{"compound": "the gas-phase protolysis Ir(CH2CHCH2)(CO)3 + CH3OH → Ir(CH3O)(CO)3 + CH3CHCH2", "method": "ωB97X-D3(BJ)", "internuclear separation of the reacting Ir–C bond in the first reactant [Å]": 2.13, "Mayer bond order of the reacting Ir-C bond in the first reactant": 1.79, "Ir Hirshfeld charge (first reactant) [e]": 0.07, "internuclear distance of the reacting H–O bond in the second reactant [Å]": 0.96, "Mayer bond index for the H-O bond that reacts in the second reactant": 0.98}
{"compound": "gas-phase protolysis Ir(C2H4)2Cp + HCl → Ir(C2H4)2Cl + CpH", "method": "ωB97X-D3(BJ)", "internuclear separation of the reacting Ir–C bond in the first reactant [Å]": 2.19, "Mayer bond order of the reacting Ir-C bond in the first reactant": 1.98, "Ir Hirshfeld charge (first reactant) [e]": 0.20, "internuclear distance of the reacting H–Cl bond in the second reactant [Å]": 1.28, "Mayer bond index for the H-Cl bond that reacts in the second reactant": 0.99}
{"compound": "transition state for gas-phase ligand exchange between Ir(CH2CHCH2)(CO)3 and Si2H6 to give IrH(CO)3 and CH2CHCH2SiH2SiH3", "system": "singlet channel, step 2 out of 2", "method": "ωB97X-D3(BJ)", "Ir-C internuclear distance for the bond broken in going from reactants to products [Å]": 2.41, "Ir–C Mayer BO (bond cleaved in the reaction)": 0.29, "Si-H internuclear distance for the bond broken in going from reactants to products [Å]": 2.84, "Si–H Mayer BO (bond cleaved in the reaction)": 0.02, "r_Ir–H (bond formed during the reaction) [Å]": 1.62, "iridium-hydrogen bond order from Mayer analysis for the bond that the reaction forms": 0.78}
{"compound": "gaseous IrMeF2⁺", "system": "quartet, cation of: difluoro(methyl)iridium", "method": "ωB97X-D3(BJ)", "distance between Ir and C [Å]": 2.054, "centre-to-ligand Ir–F distance [Å]": 1.813, "smallest angle subtended at iridium by its carbon and fluorine neighbours [°]": 93, "largest angle subtended at Ir by C and F [°]": 96, "angle F-Ir-F [°]": 171}
{"compound": "gaseous IrMeF3", "system": "name: trifluoro(methyl)iridium", "method": "ωB97X-D3(BJ)", "remark": "a ground state's spin is unsure", "distance between Ir and C [Å]": 2.032, "shortest Ir–F bond length (central atom to ligand) [Å]": 1.844, "longest Ir–F distance from the central atom to a ligand [Å]": 1.910, "smallest angle subtended at iridium by its carbon and fluorine neighbours [°]": 89, "largest angle subtended at Ir by C and F [°]": 153, "θ_min(F–Ir–F) [°]": 92}
{"compound": "intermediate of the gas-phase ligand exchange Ir(CH2CHCHCH2)Cp + AlH3 → IrH(CH2CHCHCH2) + AlH2Cp", "system": "S = 0, new bonds formed and old bonds not yet broken", "method": "ωB97X-D3(BJ)", "Ir-C internuclear distance for the bond broken in going from reactants to products [Å]": 2.30, "Ir–C Mayer BO (bond cleaved in the reaction)": 0.84, "Al-H internuclear distance for the bond broken in going from reactants to products [Å]": 1.86, "Al–H Mayer BO (bond cleaved in the reaction)": 0.44, "r_Ir–H (bond formed during the reaction) [Å]": 1.71, "iridium-hydrogen bond order from Mayer analysis for the bond that the reaction forms": 0.48}
{"compound": "reactant complex of the gas-phase protolysis Ir(EtCp)(cod) + CH3OH → Ir(CH3O)(cod) + EtCpH", "system": "singlet; EtCpH: 1-ethylcyclopentadiene, cod: 1,5-cyclooctadiene", "method": "ωB97X-D3(BJ)", "Ir-C internuclear distance for the bond broken in going from reactants to products [Å]": 2.19, "Ir–C Mayer BO (bond cleaved in the reaction)": 1.98, "H-O internuclear distance for the bond broken in going from reactants to products [Å]": 0.97, "H–O Mayer BO (bond cleaved in the reaction)": 0.90, "r_Ir–O (bond formed during the reaction) [Å]": 3.61, "iridium-oxygen bond order from Mayer analysis for the bond that the reaction forms": 0.03}